Calculated properties

the gas-phase dissociative ionization e⁻ + SiH2(OH) → SiH(OH) + H⁺ + 2 e⁻; r²SCAN-D4//ωB97X-D3(BJ) (remark: not checked against measurements); thermochemical threshold at 0 K: 16.21 eV
CHCCHCC adsorbed on the Mo (110) facet; rev-vdW-DF2; net QTAIM charge on the adsorbate: -2.23 e; ΔΦ upon adsorption (1 adsorbate per 1.12 nm²): -0.24 eV; largest harmonic frequency of the adsorbed species: 3027 cm-1
the gas-phase reaction Si(NMe2)3(OiPr) → Si(NMe2)3 + OiPr; r²SCAN-D4//PBE0-D3(BJ) (remark: not checked against measurements); bond-breaking enthalpy at 298 K: 476.4 kJ mol⁻¹
intermediate in the aqueous cleavage of the Ge-F bond of [GeF5-F]²⁻ by water, 3 further explicit waters, in pure water, dissociative path; at this point: with the bond broken and nothing in its place; ωB97M-V/SMD//B3LYP-D4 (remark: continuum solvation is poor at so high a charge); q_IAO(central Ge): 1.97 e; net atomic charge of the leaving F from IAO population analysis: -0.71 e
TiCl3 on the Si-terminated C49-TiSi2(021) surface (a < c < b); detailed balance with unit sticking on r²SCAN+rVV10//rev-vdW-DF2 (remark: the same calculation in rev-vdW-DF2 missed its lab check on binding energies; the surface itself rearranges); log10 of the rate constant for desorption in s⁻¹ at 200 °C: -6.6; log10 of the rate constant for desorption in s⁻¹ at 300 °C: -2.3; log10 of the rate constant for desorption in s⁻¹ at 400 °C: 0.6
a-InGaZnO4, In atom (bonded to 4 O; 3.32 Å from the defect) at an O vacancy (charge 0; the missing O was bonded to 2 Ga and 1 Zn; nearest metals Ga at 1.6 Å, Zn at 1.6 Å, Ga at 1.7 Å, Zn at 3.1 Å and In at 3.3 Å); DFT-r2SCAN (remark: such values missed their lab check, which had only other elements; a learned potential made the glass); ¹¹⁵In NQCC (C_Q): 174 MHz; asymmetry η_Q of the quadrupole coupling tensor: 0.81
NbPSe (Immm), r2SCAN-optimized geometry with lattice parameters a < b < c; PBEsol + Boltzmann transport with a constant mean free path (remark: not checked against measurements); transverse orbital magnetoresistance Δρ/ρ at Bλ = 100 T nm (averaged over three axes): 1.2 %; transverse orbital magnetoresistance Δρ/ρ at Bλ = 1000 T nm (averaged over three axes): 44 %; longitudinal orbital MR ratio [ρ(B) − ρ(0)]/ρ(0) at Bℓ = 100 T nm, three-axis mean: 0.29 %; longitudinal orbital MR ratio [ρ(B) − ρ(0)]/ρ(0) at Bℓ = 1000 T nm, three-axis mean: 7.9 %
pristine rutile TiO2(110) after substitution of 2 Br for each of 1.7 O/nm², simulation cell with a 1.15 nm² cross-section parallel to the surface; HSE06//r²SCAN+rVV10 (remark: a rebuilt layer, which a real surface needn't reach; sensitive to the slab's thickness); ΔE_vac vs. the unmodified surface (referenced to the potential deep in the slab): 0.61 eV
PH3* on the Ni-terminated δ-Ni2Si(100) surface (axes b < a < c); detailed balance with unit sticking on optB88-vdW//rev-vdW-DF2 (remark: the same calculation in rev-vdW-DF2 missed its lab check on binding energies); log10 of the rate constant for desorption in s⁻¹ at 200 °C: 0.3; log10 of the rate constant for desorption in s⁻¹ at 300 °C: 2.8; log10 of the rate constant for desorption in s⁻¹ at 400 °C: 4.6
Mg/Ge co-substituted wurtzite GaN with cation-site fractions of 4.17% Mg and 4.17% Ge, zero pressure, one Ga44Mg2Ge2N48 SQS; DFT-r2SCAN (remark: the same calculation in r2SCAN+rVV10 missed its lab check); ion-clamped dielectric constant perpendicular to c: 5.35; ε_∞ parallel to c: 5.50
short-circuited Pt(111)/wurtzite Al0.67Sc0.33N(0001)/Pt(111) capacitor, t = 6 cation layers, ordered zigzag chains of minority cations, fcc Pt strained to film, monodomain, abrupt interfaces, layers numbered along +P; r²SCAN+rVV10 (remark: not checked against measurements); layer-averaged cation Bader charge (cation layer 1): 2.23 e; layer-averaged cation Bader charge (cation layer 2): 2.23 e; layer-averaged cation Bader charge (cation layer 3): 2.22 e; layer-averaged cation Bader charge (cation layer 4): 2.23 e; layer-averaged cation Bader charge (cation layer 5): 2.23 e; layer-averaged cation Bader charge (cation layer 6): 2.18 e
CoSi2 (Fm-3m), H atoms dispersed at random in the lattice interstices, concentration of 12.1 per 100 host sites; r²SCAN on PBEsol geometries (remark: not fully relaxed); electronic density of states at the Fermi energy, N(E_F): 0.22 states/(eV atom)
hydroxylated monoclinic HfO2 (001) facet with 7.6 μ-OH groups per nm², Hf atom (in C6H16HfN2; bonded to 2 N, and to 3 O of the surface) of the adsorbed product of the step O-H* + O-Hf(NEtMe)3* → (O)2Hf(NEtMe)2* + HNEtMe (earlier: Hf(NEtMe)4 binds at O-H and loses NEtMe as HNEtMe), surface concentration Γ = 0.95 nm⁻²; r²SCAN ΔSCF on r²SCAN+rVV10 geometries (remark: not checked against measurements; the product may have lower forms; less sure for a transition metal in a compound); ΔE_B(Hf 4f7/2) relative to Hf with 4 N nearest neighbors in gas-phase Hf(NEtMe)4: 0.71 eV; initial-state part of the Hf 4f7/2 shift (relative to Hf bonded to 4 N in gaseous Hf(NEtMe)4): 1.44 eV; final-state (screening) part of the Hf 4f7/2 shift (relative to Hf bonded to 4 N in gaseous Hf(NEtMe)4): -0.73 eV
an extra Co atom in borosilicate glass with four B to 15 Si, charge +1, mean over cells; HSE06 on r²SCAN geometries (remark: not checked against measurements; the glass is a bond-switching model); E_m for migration 10 Å away from the lowest-energy site: 0.70 eV
dissociative attachment of a free electron to BClBr (gas phase, products BBr⁻ and Cl); B2GP-PLYP-D3(BJ)//ωB97X-D3(BJ) (remark: not checked against measurements); thermochemical threshold at 0 K: 3.41 eV
gas-phase reaction ZrBr4 → ZrBr3 + Br; a collision-limit estimate on r²SCAN-D4//PBE0-D3(BJ) with Lindemann falloff (remark: not checked against measurements); decadic logarithm of the maximum rate coefficient in s⁻¹ at 300 °C in 100 Pa of N2: -20.7